Computed values

antifluorite K$_2$Te by PBE -> electron effective mass m* 0.30 m0
monoclinic Ge4SSeTe2 (Pm), at 3 GPa by rev-vdW-DF2 (remark: doubtful) -> lattice parameter a 4.352 Å, lattice parameter c 10.82 Å, d$_{max}$ from Te to its first coordination shell 2.795 Å
monoclinic Cd$_3$Mg$_2$Se$_4$Te (Cm) by PBE -> average distance from the Mg site to its 4 nearest neighbors 2.650 Å
SnO, sheet by r2SCAN -> lattice parameter a 3.765 Å, average nearest-neighbor distance 2.219 Å, vertical height h between the lowest and highest atoms 2.351 Å